Calculated properties

At the r2SCAN+rVV10 level, a tetragonal P4mm KNbO3(001) slab between two Rh-terminated RhAl(001) contacts held at the same potential (16 cation planes thick, ending in NbO2 below and KO above, CsCl-type RhAl strained to fit the film, abrupt single-domain model, polarized toward the top interface, reached by spontaneous reversal from the opposite polarity, planes counted from the interface that the polarization points away from) (remark: not checked against measurements; the electrode is strained by up to 5.6%) shows a DOS at the Fermi level in cation layer 13 of 0.018 per eV per cation, a DOS at the Fermi level in cation layer 14 of 0.0016 per eV per cation, a DOS at the Fermi level in cation layer 15 of 0.24 per eV per cation and a DOS at the Fermi level in cation layer 16 of 0.072 per eV per cation.